Q: What does DFT-LDA give for V3Ca2O8 (C2/m, #12)?
A: The total magnetic moment per atom is 0.23 Bohr magnetons per atom.

Q: What does GGA-PBEsol give for GaCoRhTi (F-43m, #216) (remark: not the ground state)?
A: The total magnetic moment per atom is 0.22 Bohr magnetons per atom.

Q: What does TM give for AlCo3Ti2 (P4/mmm, #123) ((001) in-plane biaxial strain of -1.5%)?
A: The total magnetic moment per atom is 0.35 Bohr magnetons per atom.

Q: What does r²SCAN give for Pt6FeCr (P4/mmm, #123) ((110) in-plane biaxial strain of +0.8%)?
A: The total magnetic moment per atom is 1.02 Bohr magnetons per atom.